Sr<sub>2</sub>Ca<sub>3</sub>Pd<sub>2</sub> (C2/m, No. 12) by r2SCAN -> ρλ along the worst axis 43.1 ×10⁻¹⁶ Ω m²
Sc<sub>7</sub>P<sub>3</sub> (P6<sub>3</sub>mc, No. 186) by r2SCAN -> ρλ along the worst axis 87.2 ×10⁻¹⁶ Ω m², spin polarization of the current -20 %
Pd8SnBi2 (C2/m) by r2SCAN -> ρλ along the worst axis 18.1 ×10⁻¹⁶ Ω m²
La<sub>4</sub>Pd<sub>5</sub>Pt<sub>2</sub> (P2/m, No. 10) by r2SCAN -> ρλ along the worst axis 28.3 ×10⁻¹⁶ Ω m²
Ca3Au7Si4 (C2/m) by r2SCAN -> ρλ along the worst axis 40.4 ×10⁻¹⁶ Ω m²
Sc3Pd2Zn9 (Immm) by r2SCAN -> ρλ along the worst axis 21.1 ×10⁻¹⁶ Ω m²
Sc<sub>2</sub>Zn<sub>3</sub>Sn<sub>3</sub> (Pmmm, No. 47) by r2SCAN -> ρλ along the worst axis 15.0 ×10⁻¹⁶ Ω m²
Fe<sub>13</sub>Co<sub>3</sub> (Amm2, No. 38) by r2SCAN -> ρλ along the worst axis 10.8 ×10⁻¹⁶ Ω m², spin polarization of the current 62 %
BaCaPt<sub>10</sub> (Pmmm, No. 47) by r2SCAN -> ρλ along the worst axis 16.7 ×10⁻¹⁶ Ω m²
TaV<sub>2</sub>Sb (P4<sub>2</sub>/mmc, No. 131) by r2SCAN -> ρλ along the worst axis 37.7 ×10⁻¹⁶ Ω m²
MgAg<sub>3</sub> (P6<sub>3</sub>/mmc, No. 194) by r2SCAN -> ρλ along the worst axis 11.8 ×10⁻¹⁶ Ω m²
LaAgZnAl<sub>2</sub> (I-4m2, No. 119) by r2SCAN -> ρλ along the worst axis 15.3 ×10⁻¹⁶ Ω m²
MgRh<sub>5</sub>Zn<sub>6</sub> (Immm, No. 71) by r2SCAN -> ρλ along the worst axis 18.0 ×10⁻¹⁶ Ω m²
Y3IrIn5 (P-62m) by r2SCAN -> ρλ along the worst axis 31.0 ×10⁻¹⁶ Ω m²
Hf<sub>4</sub>SiC<sub>2</sub>Sb (P-6m2, No. 187) by r2SCAN -> ρλ along the worst axis 20.6 ×10⁻¹⁶ Ω m²
Sc<sub>4</sub>NiIrCu<sub>2</sub> (R-3m, No. 166) by r2SCAN -> ρλ along the worst axis 12.3 ×10⁻¹⁶ Ω m²
Pd5PtAg4 (P4/mmm) by r2SCAN -> ρλ along the worst axis 17.3 ×10⁻¹⁶ Ω m², spin polarization of the current 24 %
Ag3AlTe4 (I-42m) by r²SCAN+rVV10 -> ρλ along the worst axis 25.4 ×10⁻¹⁶ Ω m²
Zr<sub>8</sub>Ti (I4/mmm, No. 139) by r2SCAN -> ρλ along the worst axis 8.69 ×10⁻¹⁶ Ω m²
VNi<sub>4</sub>Ga (C2/m, No. 12) by r2SCAN -> ρλ along the worst axis 25.5 ×10⁻¹⁶ Ω m²
Hf<sub>4</sub>N<sub>3</sub> (C2/m, No. 12) by r2SCAN -> ρλ along the worst axis 19.5 ×10⁻¹⁶ Ω m²
Ti<sub>2</sub>VSb (P4<sub>2</sub>/mmc, No. 131) by r2SCAN -> ρλ along the worst axis 17.9 ×10⁻¹⁶ Ω m²
La5Pt4Au (Immm) by r2SCAN -> ρλ along the worst axis 19.1 ×10⁻¹⁶ Ω m²
Ag<sub>2</sub>AuSb (I4/mmm, No. 139) by r2SCAN -> ρλ along the worst axis 12.0 ×10⁻¹⁶ Ω m²